1. bare W(110), reaction AcOH → OAc* + H* (by O-H scission; AcOH = acetic acid), 1.13 nm² cell, gas at 10 Pa: transition-state theory on rev-vdW-DF2//r2SCAN+rVV10 (remark: this method missed its lab check on sticking probabilities; the adsorbed molecule has a nearly broken bond; with estimated vibrations) Arrhenius activation energy of the reaction from the adsorbed state (250 °C) 0.75 eV, log10 of the rate constant of the reaction from the adsorbed state in s⁻¹ (250 °C) 7.9
2. polar orthorhombic (Pca21) HfO₂ with La on 6.25% of the cation sites and Ta on 6.25% of the cation sites, (001) epitaxial film, +2% biaxial strain, alloy modeled by one Hf₂₈La₂Ta₂O₆₄ SQS: r2SCAN+rVV10 mean Born effective charge of La 4.30 e, mean Born effective charge of Hf 5.22 e, mean Born effective charge of Ta 6.16 e, mean Born effective charge of O -2.61 e
3. coherent epitaxial Pd film on W(110): GGA-PBEsol (remark: the same calculation in r2SCAN+rVV10 missed its lab check on wetting) energy per atom to add monolayer 1 from the unstrained bulk metal (negative if it wets) -0.91 eV, energy per atom to add monolayer 2 from the unstrained bulk metal 0.03 eV, energy per atom to add monolayer 3 from the unstrained bulk metal 0.16 eV, change in surface energy from the first monolayer, against the bulk metal -2.08 J/m², binding energy per atom of the first monolayer against free atoms (positive if bound) 5.36 eV, energy per atom to bury the first monolayer under the substrate's top layer 1.24 eV
4. amorphous Al2O3 with 7.2 OH per nm², MoO2Cl2 adsorbed on a full inhibitor layer of butylamine (bound by BuNH2 + OH* → C4H10N* + H2O; 3.6 per nm²), less one molecule per cell,, 1.11 nm² cell: transition-state theory on optB88-vdW//r2SCAN+rVV10 (remark: not checked against measurements; one patch of a glass that a learned potential made; the slab has a lower form; with estimated vibrations) Arrhenius activation energy of molecular desorption (400 °C) 1.23 eV, log10 of the rate constant of molecular desorption in s⁻¹ (250 °C) 6.0, log10 of the rate constant of molecular desorption in s⁻¹ (400 °C) 8.7, log10 of the rate constant of molecular desorption in s⁻¹ (550 °C) 10.3
5. amorphous Ga-Zn-O with Ga:Zn = 5:1, O atom (neighbours Ga at 1.82 Å (which has 4 O), Ga at 1.90 Å (3 O), Ga at 1.95 Å (5 O); 3.29 Å from the defect) at an O vacancy holding one H (charge 0; as H on metal; the missing O was bonded to 2 Ga and 1 Zn; nearest metals Ga at 1.9 Å, Ga at 2.0 Å, Zn at 2.3 Å, Ga at 3.2 Å and Ga at 3.3 Å): r²SCAN (remark: a learned potential made the glass; it may ionize in a larger cell; this form is never the stable one in HSE06) net s spin on the atom (in its PAW sphere) 0.006 electrons, net p spin on the atom (in its PAW sphere) 0.042 electrons
6. alpha-quartz silica (space group P3₂21, no. 154), complex formed by a vacancy on the O sublattice and a vacancy on the O sublattice, charge state 0: r²SCAN (remark: such values missed their lab check; the frozen core may make Si's shifts 10 to 20% too large) initial-state Si 2p binding-energy shift from the perfect crystal (one atom 4.8 Å from the defect's centre) 0.10 eV
7. the gas-phase ion-pair formation e⁻ + Nb(NtBu)F3 → NbF3⁻ + NtBu⁺ (rearranged) + e⁻: B2GP-PLYP-D3(BJ)//ωB97X-D3(BJ) (remark: not checked against measurements; a ground state's spin is unsure) thermochemical threshold energy at 0 K 10.96 eV
8. scission of surface-bound CHNH into surface-bound CH and NH on the Al/Rh termination of RhAl(110): rev-vdW-DF2 (remark: not checked against measurements) reaction energy (each species adsorbed separately) 0.26 eV
9. gas-phase dissociation Zn(OH)(Me-amd) → Zn(OH) + Me-amd, Me-amd: N,N'-dimethylacetamidinato: PBE0-D3(BJ)//ωB97X-D3(BJ) (remark: not checked against measurements) bond dissociation energy at 0 K 3.50 eV
10. polar orthorhombic (Pca21) ZrO₂ with Ga on 6.25% of the cation sites and Ta on 6.25% of the cation sites, σ = 0, Zr₂₈Ga₂Ta₂O₆₄ SQS (one configuration), homogeneous P reversal through P4_2/nmc: HSE06 on r2SCAN+rVV10 geometries calculated band gap (at the transition state) 5.4 eV
11. Si(OH)₃-SiH₃ + HO₂⁻ (aqueous Si–Si cleavage, O–O bond retained, Si cluster model), extra explicit waters: 3, etchant: 1 M, mechanism: associative: PBE0-D3(BJ)/SMD//B3LYP-D4 (remark: this method missed its lab check) Gibbs energy barrier at 25 °C (largest rise from the reactants or any minimum reached first) 54.2 kJ/mol, log10 of the Eyring rate per bond in s⁻¹ (25 °C, 1 mol/L of etchant) 3.3
12. (000-1) surface of 4H-SiC with H adsorbed on the remaining sites, reaction H(g) + CH3* → CH4(g) (abstraction by a radical) at a surface C atom, adsorbate on an adjacent C: H, cell area: 0.98 nm²: HSE06-D3(BJ)//r2SCAN+rVV10 with a CCSD(T) cluster correction (remark: not checked against measurements) adsorption energy before reaction (negative if bound) 0.00 eV, reaction energy (from the separated reactants to the separated products) -0.89 eV, reaction energy (from the separated reactants to the adsorbed products, before desorption) -1.05 eV, desorption energy of the gaseous product 0.16 eV
13. the reaction Mo((CH3)3CN)2(N(CH3)2)2* → Mo((CH3)3CN)(N(CH3)2)2* + (CH3)3CN* on Mo(110) precovered with 1.1 (CH3)3CN per nm², 1.75 nm² cell: optB88-vdW//rev-vdW-DF2 (remark: the same calculation in rev-vdW-DF2 missed its lab check on clean surfaces' barriers; only an estimate, as no saddle converged) energy of the transition state relative to the gas-phase reactant -3.77 eV, energy of the transition state less that on the clean surface, both relative to the gas 0.48 eV
14. layered hexagonal AlN alloyed with Cr (50% of the cation sublattice), flat layers imposed, stress-free, Al₂₄Cr₂₄N₄₈ SQS supercell, one configuration: r²SCAN (remark: the same calculation in HSE06 missed its lab check; a structure has almost no gap, so the k-mesh may be too coarse) calculated band gap (counting any defect levels) 0.1 eV
15. Ce:Hf₀.₅Zr₀.₅O₂ in the antipolar Pbca phase, 6.25 cation% Ce, Hf₁₅Zr₁₅Ce₂O₆₄ SQS supercell, one configuration, matched to the polar phase's (001) plane at -2% biaxial strain, own lowest-energy orientation: HSE06 on r2SCAN+rVV10 geometries (remark: not checked against measurements) energy relative to the polar Pca21 film -38.6 meV per formula unit
16. ordered Ge₀.₂₅Si₀.₇₅ (space group P-4m2, no. 115), Ni incorporated on the Ge sublattice, ordered structure, atoms exchanged with the bulk elements: HSE (remark: a hybrid suits this metal reservoir poorly; not checked against measurements) formation energy with Fermi level in mid gap 1.76 eV, most stable charge with Fermi level in mid gap 0.00 e, formation energy with Fermi level at valence band top (charge 0) 1.76 eV, formation energy with Fermi level at valence band top (charge -1) 2.38 eV
17. first-order saddle point on the gas-phase ligand-exchange pathway from WBr₅ + Si₂H₆ to WHBr₄ + SiH₃SiH₂Br, along the doublet reaction coordinate: ωB97X-D3(BJ) Si-Br distance (forming bond) 2.50 Å, Si-Br Mayer bond order (forming bond) 0.62
18. dimerized Si(100) (2×1) with a monolayer of H, one on each dimer atom, F atom (bonded to Si of the surface; one of 2 alike) of reacted XeF2 (split into Xe (with no bond to the surface) and 2 × F (on Si)), coverage 0.85 × 10¹⁴ cm⁻²: PBEsol ΔSCF on r2SCAN+rVV10 geometries (remark: not checked against measurements; other products may be lower) core-level F 1s binding-energy shift (relative to F bonded to Xe in gaseous XeF2) -1.26 eV
19. atom of silicon replacing aluminum at the coincidence interface joining the (111) face of Al₃Sc to the (0001) face of ruthenium, substituting on the most open Al site, one solute atom per 0.87 nm², matched at 3:13 surface cells, rotated by 16.1°, Ru strained by 2.7% and 2.7%: r²SCAN (remark: not checked against measurements; an idealized interface, with no sites tried inside the Ru) segregation energy from a substitutional site in bulk Al3Sc (negative if bound) -0.16 eV
20. Si–Si bond scission in SiH₃-SiH₃ (Si cluster model) by aqueous NH₂O⁻, 3 further explicit waters, etchant at 1 mol/L: r2SCAN-D4/SMD//B3LYP-D4 (remark: this method missed its lab check) Gibbs energy of the reactant complex relative to the separated reactants (25 °C) 20.2 kJ/mol, Gibbs energy of the product complex relative to the separated reactants (25 °C) -66.0 kJ/mol
21. monoclinic (P21/c) Hf0.5Zr0.5O2 with Sc on 6.25% of the cation sites and Ta on 6.25% of the cation sites, stress-free, one quasi-random Hf14Zr14Sc2Ta2O64 cell: r²SCAN mean static permittivity (at fixed strain) 19.3, lowest principal static permittivity (at fixed strain) 15.8, middle principal static permittivity (at fixed strain) 20.2, highest principal static permittivity (at fixed strain) 21.9
22. gas-phase Ru(CO)₂⁺ production via e⁻ + Ru(CO)₂(PH₃) → Ru(CO)₂⁺ + PH₃ + 2e⁻: PBE0-D3(BJ)//ωB97X-D3(BJ) (remark: not checked against measurements) thermochemical threshold energy at 0 K 8.90 eV
23. cobalt monosilicide (space group P2₁3, no. 198), F diffusing interstitially: r2SCAN + harmonic transition-state theory (remark: not checked against measurements; most of the impurity would be trapped at vacancies, so a measured diffusivity would be lower) log10 of the diffusivity in m²/s (100 °C) -14.8, log10 of the diffusivity in m²/s (400 °C) -11.0, log10 of the diffusivity in m²/s (800 °C) -9.2, activation energy of diffusion (Arrhenius slope at 400 °C) 0.64 eV, log10 of the diffusion prefactor D0 in m²/s (400 °C) -6.2
24. gaseous MoOS2, name: oxodisulfidomolybdenum: binary-encounter-Bethe (BEB) theory on Hartree-Fock orbitals with an ωB97M-V threshold (remark: not checked against measurements; Hartree-Fock's electronic state may differ from DFT's) total electron-impact ionization cross section at 70 eV 12.6 Å², total electron-impact ionization cross section at 100 eV 12.1 Å², total electron-impact ionization cross section at 200 eV 9.48 Å², total electron-impact ionization cross section at 500 eV 5.53 Å², total electron-impact ionization cross section at 1000 eV 3.34 Å²